Calculated properties

According to HISS+SOC, a sheet of AuTlBr4 (space group C2/m) (1 layer) has a valence band maximum below the vacuum level of 7.48 eV.

According to rev-vdW-DF2, an isolated sheet of monoclinic ordered Hf0.6Zr0.4Se2 (space group C2/m) (2L) has a valence band maximum below the vacuum level of 5.79 eV.